DFT results

Formula; Space group; System; Functional; Frequency of the lowest Γ-point optical mode (negative values denote imaginary frequencies) [cm^-1]
2H-SiC; P6₃mc; (101̄0) biaxial strain, ε = -1.2%; PET-MAD-S 1.6 (machine-learned potential); 260.8